Q: What does ωB97M-V/SMD//B3LYP-D4 give for Ge–Si bond cleavage in Ge(SiH3)(OH)2-SiH3 (a cluster model of SiGe) by HF in aqueous solution (microsolvated with 1 extra H2O, 1 mol·L⁻¹ etchant, adduct-free direct route) (remark: this method missed its lab check)?
A: The Gibbs energy of the reactant complex relative to the separated reactants (25 °C) is 17.8 kJ/mol, the Gibbs energy of the transition state relative to the separated reactants (Ge-F forms, Ge-Si breaks and H transfer, 25 °C) is 192.2 kJ/mol and the Gibbs energy of the product complex relative to the separated reactants (25 °C) is -27.6 kJ/mol.

Q: What does r2SCAN-D4/SMD//B3LYP-D4 give for the aqueous-phase oxidation of Si(SiH3)3-SiH3 (a model cluster for silicon) by ClO⁻ at the Si-Si bond (3 extra explicit H2O, [etchant] = 1 M, multistep oxidation pathway) (remark: this method missed its lab check)?
A: The Gibbs energy of the reactant complex relative to the separated reactants (25 °C) is 40.6 kJ/mol, the Gibbs energy of the intermediate relative to the separated reactants (with the bond whole, 25 °C) is 41.1 kJ/mol, the Gibbs energy of the second transition state relative to the separated reactants (Si-O forms, Si-Si breaks and O-Cl breaks, 25 °C) is 32.1 kJ/mol and the Gibbs energy of the product complex relative to the separated reactants (25 °C) is -413.8 kJ/mol.

Q: What does ωB97M-V/SMD//B3LYP-D4 give for the breaking of the silicon-silicon bond in SiH(SiH3)2-SiH3 (a molecular model of silicon) by the OH⁻ ion in water (associative attack at 1 molar etchant, with 4 more water molecules included explicitly) (remark: this method missed its lab check)?
A: The Gibbs energy of the reactant complex relative to the separated reactants (25 °C) is 29.0 kJ/mol, the Gibbs energy of the first transition state relative to the separated reactants (Si-O forms, 25 °C) is 46.0 kJ/mol, the Gibbs energy of the first intermediate relative to the separated reactants (adduct, 25 °C) is 37.9 kJ/mol, the Gibbs energy of the second transition state relative to the separated reactants (Si-Si breaks, 25 °C) is 57.3 kJ/mol, the Gibbs energy of the second intermediate relative to the separated reactants (with the bond broken and a new group on the center, 25 °C) is 46.9 kJ/mol and the Gibbs energy of the third transition state relative to the separated reactants (H transfer, 25 °C) is 47.4 kJ/mol.

Task: estimate the r2SCAN-D4/SMD//B3LYP-D4 result for aqueous Si-O scission with the H3PO4/H3O⁺ pair as the etchant (Si(OSiH3)3-OSiH3 cluster for SiO2) (associative route in 1 M pre-associated etchant with 3 extra explicit solvent waters) (remark: this method missed its lab check).
Answer: Gibbs energy of the reactant complex relative to the separated reactants (25 °C) 39.7 kJ/mol, Gibbs energy of the first transition state relative to the separated reactants (Si-O forms and 2 H transfers, 25 °C) 76.4 kJ/mol, Gibbs energy of the intermediate relative to the separated reactants (adduct, 25 °C) 71.4 kJ/mol, Gibbs energy of the second transition state relative to the separated reactants (Si-O breaks, 25 °C) 87.8 kJ/mol and Gibbs energy of the product complex relative to the separated reactants (25 °C) 37.1 kJ/mol